Computed values

* InCuTi in Cmcm: r²SCAN g(EF) 0.47 per eV per atom
* Cu2YbCa2O4Br2 in I4/mmm: r2SCAN+U+rVV10 g(EF) 0.53 per eV per atom
* RhLaSi2 in Cmcm: r²SCAN g(EF) 0.48 per eV per atom
* SrAu4Sn in F-43m: r²SCAN g(EF) 0.20 per eV per atom
* In5Ag4 in C2/m: r²SCAN g(EF) 0.34 per eV per atom
* Au3Pd4Hf in P4/mmm: r²SCAN g(EF) 0.21 per eV per atom
* SnPdNiMg in F-43m: r²SCAN g(EF) 0.42 per eV per atom
* Pt3Rh2Ta in Fddd: r²SCAN g(EF) 0.84 per eV per atom
* Rh3Fr2O4 in Fmmm: r²SCAN g(EF) 0.25 per eV per atom
* Ti5N3H2 in R-3m: r²SCAN g(EF) 0.47 per eV per atom
* Fe2La3Ge2N3 in I4/mmm: r²SCAN g(EF) 0.28 per eV per atom
* CrPd2Se2 in Ibam: r²SCAN g(EF) 0.30 per eV per atom